DFT results

[r²SCAN+rVV10 with HSE06 band edges] AuAsS (Pca2₁), P incorporated on the S sublattice: transition level above valence band (0/-1) = 0.15 eV, transition level below conduction band (0/-1) = 0.70 eV
[DFT (r2SCAN)] Lu6IrO12 (R-3), neutral Ir vacancy, Ir-rich: unrelaxed formation energy = 11.99 eV, change of net moment = 3 μB
[r²SCAN+rVV10 with HSE06 band edges] InSe3 (P1), Sb on Se's site, site 1a at 0.98 0.73 0.35, in the growth that favours it most (remark: further charges may be stable): formation energy with Fermi level at valence band top (charge +1) = 0.19 eV, formation energy with Fermi level at valence band top (charge -1) = 1.48 eV
[r²SCAN+rVV10] RbLiPbS2 (C2/m): exfoliation energy = 15.3 meV/Å², exfoliation energy = 58 meV/atom, layer ionisation energy = 4.65 eV
[hybrid DFT (HSE06)] Ca3Al2Si3O12 (Ia-3d), F on O's site: transition level above valence band (+1/-1) = 5.57 eV, transition level below conduction band (+1/-1) = 1.50 eV
[DFT (r2SCAN)] Pd₅InP (P4/mmm), (100)-oriented surface, top layer Pd₂In, then Pd₃P: work function = 4.25 eV
[DFT (r2SCAN)] HfMoN2 (Pnma), dilute Cu solute (remark: it replaces Hf; with a chemical potential of -2.92 eV for the replaced atom): heat of solution from its element = 1.17 eV
[DFT (r2SCAN)] Fe4Pt (I4/m), (101) surface, ending in Fe over Fe and Pt: moment within spheres of topmost atoms (Fe) = 3.19 μB, moment within spheres of topmost atoms (Pt) = 0.44 μB
[r²SCAN with HSE06 band edges] MgCN₂ (P6₃/mmc), N self-interstitial: unpaired electrons (charge +1) = 0.00, unpaired electrons (charge 0) = 1, unpaired electrons (charge -1) = 0.00, unpaired electrons (charge -2) = 1, unpaired electrons (charge -3) = 0.00
[r²SCAN+rVV10] Bi₂Ge₂S₅ (P3̄m1), (0001)-oriented surface, top layer S, then Bi: surface energy = 0.15 J/m²
[r²SCAN with HSE06 band edges] Ca₂Ta₂O₇ (C2/m), N incorporated on the O sublattice, direct coordinates 0 0 0.5, Wyckoff symbol 2c (remark: further charges may be stable): emission width at 300 K (electron capture at charge 0) = 0.65 eV
[r²SCAN with HSE06 band edges] CaPt₃O₆ (Cmmm), Cl incorporated on the O sublattice, 8p site at (0.21, 0.37, 0), at the chemical potential limit giving the lowest defect formation energy (remark: further charges may be stable): formation energy with Fermi level in mid gap = 3.19 eV
[r²SCAN+rVV10] CaSb2O4 (C2/m), (100) surface, ending in Sb over SbO2: cleavage energy = 20.4 meV/Å², tensile surface stress averaged over directions = -0.1 N/m
[r²SCAN with HSE06 band edges] Ga7AlAs8 (F-43m), As vacancy, site 16e at 0.88 0.88 0.88, in the growth that favours it most (remark: further charges may be stable): formation energy with Fermi level at valence band top (charge -3) = 5.94 eV
[DFT (r2SCAN)] wurtzite-stannite Cu₂CdSiSe₄: nearest neighbours (Si–Se) = 2.30 Å, nearest neighbours (Cu–Se) = 2.41 Å, nearest neighbours (Cd–Se) = 2.64 Å
[DFT (r2SCAN)] orthorhombic CaGe₂O₅, neutral Ge-site vacancy, 4h site at (0.11, 0.65, 0.5), Ge-rich conditions: formation energy = 9.61 eV
[r²SCAN+rVV10 with HSE06 band edges] ordered InAs₀.₅P₀.₅ (P4̄m2), In-site vacancy, under the most favorable growth conditions for the defect (remark: further charges may be stable): formation energy with Fermi level in mid gap = 2.38 eV
[hybrid DFT (HSE06)] AgCd₂AlO₄ (I4̄2m), Al-on-Cd antisite: transition level above valence band (+1/0) = 1.34 eV, transition level below conduction band (+1/0) = 0.02 eV
[hybrid DFT (HSE06)] SnVO(PO4) (P-1), (100) surface, ending in O over Sn, from the bulk band edges: ionization potential = 5.21 eV
[r²SCAN+U+rVV10] CrCl3 (C2/m): layer net moment = 3 μB per formula unit, layer thickness between outermost nuclei = 2.68 Å, layer strain when freed = 0.0 %, layer spacing in the crystal = 5.77 Å, shortest contact between layers = 3.62 Å
[DFT (r2SCAN)] ErP (Fm-3m), dilute As solute (remark: it replaces P; with a chemical potential of -3.74 eV for the replaced atom): heat of solution from its element = -3.56 eV
[r²SCAN+rVV10] WSe₁.₅S₀.₅ (P6₃/mmc), randomly substituted solid solution: mixing energy = 1.9 meV/atom, interaction parameter = 0.015 eV per shared site, density = 8.77 g/cm³, volume above Vegard's law = 0.4 %
[DFT (r2SCAN)] Ba2Cu3AuSb4 (P-4m2), (100) surface, ending in BaCuAuSb2 over BaCu2Sb2: work function = 3.88 eV
[DFT (r2SCAN)] CsRb₂SiF₇ (P4/mbm), (100)-oriented surface, top layer Rb, then F, from the bulk band edges: electron affinity = -0.68 eV